Calculated properties

At the detailed balance with unit sticking on r2SCAN+rVV10//rev-vdW-DF2 level, CH<sub>3</sub>CH<sub>2</sub>CH<sub>2</sub>N(CH<sub>3</sub>)CH<sub>3</sub>* on Ni/Si-terminated NiSi(111) (remark: the same calculation in rev-vdW-DF2 missed its lab check on binding energies) shows a desorption rate constant at 200 °C, log10(k/s⁻¹) of 1.7, a desorption rate constant at 300 °C, log10(k/s⁻¹) of 4.5 and a desorption rate constant at 400 °C, log10(k/s⁻¹) of 6.5.